Calculated properties

1. RuRhGaGe (space group F-43m): GGA-PBEsol resistivity ρ at 300 K 16.0 micro-ohm cm
2. In₄AsPSb₂ (space group No. 82), +1% [001] uniaxial strain: r²SCAN (remark: without LO-TO splitting) highest Γ-point phonon frequency 299 cm⁻¹
3. WReS3Se (space group P3m1): r²SCAN (remark: doubtful: it includes the strain energy of another functional's geometry) enthalpy of formation -0.58 eV atom⁻¹
4. Hf₄SnC₂Se (space group No. 187): MACE-MPA-0 (machine-learned potential) bulk elastic modulus 165 GPa
5. Hg₂TeSe (space group No. 115): HSE06 atomic volume 32.5 A^3/atom
6. Co₂FeGa intermetallic (space group No. 123), lattice fixed to that of Co₂FeAl: TM electronic DOS in a window of about ±0.2 eV centered on the Fermi energy 0.352 states/eV per atom, average Fermi velocity 4.356 10⁵ m/s, degree of spin polarisation around EF 37.88 %, largest on-site spin moment 2.753 μB
7. HfReSn₂S₈ (hafnium rhenium tin sulfide) (space group No. 12): HSEsol+SOC electronic DOS in a window of about ±0.4 eV centered on the Fermi energy 0.267 states/eV per atom
8. CsRbNa₄Cu₂S₄ (space group No. 65): r²SCAN crystallographic density Dx 2.857 g/cm^3, ⟨dNN⟩ 2.557 Å, length of lattice vector a 6.931 Å, lattice parameter b 13.69 Å, c-axis lattice parameter 6.931 Å, average distance from Cs to its 4 nearest neighbors 3.466 Å
9. FeGaO₃ (iron gallium oxide) (space group No. 194): r²SCAN (remark: not the ground state; without LO-TO splitting) highest Γ-point phonon frequency 677 cm⁻¹
10. Y₃Sc₂GaN₆ (yttrium scandium gallium nitride) (space group No. 12), lattice fixed to that of Y₃Sc₂InN₆: DD-PBE0 calculated direct band gap 1.281 eV
11. Na₂CdSTe (space group No. 156): GGA-PBEsol lowest zone-centre optic mode frequency (negative when imaginary) 76.10 cm⁻¹, direction-averaged optical dielectric constant 6.158, direction-averaged n(0) 2.482
12. TiIrGe (titanium iridium germanide) (space group No. 194): PBEsol+DMFT maximum dynamically screened moment of a d shell in the paramagnetic state 0.159 μB, instantaneous d-shell moment (maximum over sites) 1.584 μB, quasiparticle mass enhancement factor m*/mb 1.145